Calculated properties

Crystal & System & Theory & Remark & Magnetic moment within the Cl's atomic spheres (at 10.3 fs) [μB] & Magnetic moment within the Cl's atomic spheres (at 19.3 fs) [μB] & Magnetic moment within the Cl's atomic spheres (at 29.8 fs) [μB] & Magnetic moment within the Cl's atomic spheres (at 41.8 fs) [μB] & Magnetic moment within the Cl's atomic spheres (at 56.8 fs) [μB] & Magnetic moment within the Cl's atomic spheres (at 71.8 fs) [μB] \\
\hline
rearranged form of amorphous InGaZnO4 with OH, then modified (added HCl: 3.4 per nm²) & recoil ejection of Cl from the surface, kick along the outward normal to the Cl atom, which has 1 Cl-Zn bond to the surface and is outermost, 1.16 nm² cell at 0 K, one trajectory after a recoil of 5.656 eV & r²SCAN molecular dynamics & the fragment may still share charge with the slab where its flight was stopped; a learned potential made the glass & 0.00 & 0.00 & 0.00 & 0.00 & 0.00 & 0.00 \\